crystal  symmetry  system  theory  remark  result  expt.
chalcopyrite copper gallium diselenide  -  silicon at the gallium position, dopant: Si, 25%  DFT (r2SCAN)  -  calculated width of the largest electronic gap close to EF 0.225 eV; calculated highest occupied to lowest unoccupied eigenvalue gap 0.000 eV  undoped CuGaSe2 (I-42d): band gap 1.68 eV (bulk)
Ca3N2  C2/m  (001) surface, 15.1 Å film  hybrid DFT (HSE06)  doubtful: so small a gap may close between the k-points  calculated energy band gap 0.08 eV  bulk Ca3N2 (α, anti-bixbyite, Ia-3): band gap 1.55 eV